When the reaction Ir(Me-amd)(CO)* → Ir(CO)* + Me-amd* on Al/Ir-terminated IrAl(110) (Me-amd: N,N'-dimethylacetamidinate) is calculated with harmonic transition-state theory on r2SCAN+rVV10//rev-vdW-DF2 (remark: the same calculation in rev-vdW-DF2 missed its lab check on barriers), the log10 kf(200 °C) in s⁻¹ is 7.2, the log10 kf(300 °C) in s⁻¹ is 8.2, the log10 kf(400 °C) in s⁻¹ is 8.9 and the log₁₀(k_−1/s⁻¹), reverse step, per site with θ = 1 for each reacting adsorbate, T = 300 °C is 12.1.
We ran optB88-vdW//rev-vdW-DF2 on H transfer from adsorbed COOH to the Ni/Si-terminated NiSi(010) surface (unit cell with b < a < c) to give CO₂* and H* (remark: the same calculation in rev-vdW-DF2 missed its lab check) and found that its barrier height from the adsorbed reactant to the transition state is 0.54 eV.